Simulation summary

Calculations on Pd3Zn3SnGe [Pm] with DFT (LDA) yield an electronic density of states near the Fermi level (within about 0.2 eV) of 0.289 states/eV per atom.